First-principles data

HISS run on peroxide O-O bond arising from self-trapping of holes (net charge +2) in InGaZnO4 glass cooled at 270 K ps⁻¹, on atoms within a few Å of an O site at the top of the valence band, originally bonded to Zn at 1.84 Å, Ga at 1.89 Å, Zn at 1.92 Å (remark: a learned potential made the glass; not checked against measurements, and a related check on crystals missed; one site in one model) finished: transition level below conduction band (+2/0) = 2.17 eV, transition level above valence band (+2/0) = 1.25 eV